{"compound": "m-HfO2 (111) slab in vacuum (P21/c, 6 cation layers)", "system": "no adsorbates, 1 Si_Hf per 49 Å² supercell, dopants in the second cation plane", "method": "r²SCAN on r²SCAN+rVV10 geometries", "remark": "the same calculation in r2SCAN+rVV10 missed its lab check", "ΔE_seg of Si from the film centre (favourable if < 0) [eV per Si]": -0.679}